{"formula": "gaseous InMe(NiPr2)⁺", "case": "cation of: (diisopropylamido)(methyl)indium", "xc": "ωB97M-V//ωB97X-D3(BJ)", "multiplicity of the most stable spin state": 1}
{"formula": "low-density amorphous structure of InGaZnO₄ at 5.53 grams per cubic centimetre", "case": "In atom (bonded to 5 O; 3.39 Å from the defect) at interstitial H (charge -1; as H on metal; nearest metals Zn at 1.7 Å, In at 1.9 Å, Zn at 2.9 Å, In at 2.9 Å and In at 3.4 Å)", "xc": "HSE06 on r2SCAN geometries", "remark": "such values missed their lab check, which had only other elements; a learned potential made the glass; usually not the lowest form at this charge", "QCC C_Q for In-115 [MHz]": 206}
{"formula": "Cu (111), bare", "case": "reaction RuO4 → RuO3* + O* at a full inhibitor layer of acetylacetone (enol) (bound by Hacac → C5H7O2* + ½ H2; 2.7 per nm²), A = 1.48 nm² per cell", "xc": "r2SCAN+rVV10", "remark": "the inhibitors move aside, over an unknown barrier", "d(Ru–O) of the reacting pair at the TS [Å]": 2.43, "d(Ru–Cu) of the reacting pair at the TS [Å]": 2.84, "d(O–Cu) of the reacting pair at the TS [Å]": 1.94}
{"formula": "amorphous oxide of Ga and Zn in the atomic ratio 1:2", "case": "O atom (bonded to 1 Ga and 2 Zn; to 1 Ga and 3 Zn without the defect; 3.86 Å from the defect) at interstitial H (charge -1; as a hydroxyl; nearest metals Zn at 2.5 Å, Zn at 2.7 Å, Zn at 2.8 Å, Ga at 2.9 Å and Ga at 3.0 Å)", "xc": "HSE06 on r2SCAN geometries", "remark": "such values missed their lab check; a learned potential made the glass; it may ionize in a larger cell; metals trap two of the electrons, and in HSE06 such forms are almost never as stable as charge +1", "¹⁷O NMR quadrupolar coupling parameter C_Q [MHz]": 4.70}